DFT results

Hf2ZrSnH8 [R-3m, rhombohedral] (periodic 1/1 multilayer) was studied in PBEsol, where its electronic DOS in a window of about ±0.4 eV centered on the Fermi energy equals 0.272 states/eV per atom. ZrNbN2 [P4/mmm, tetragonal] was studied in revPBE, where its electronic DOS in a window of about ±0.4 eV centered on the Fermi energy equals 0.450 states/eV per atom.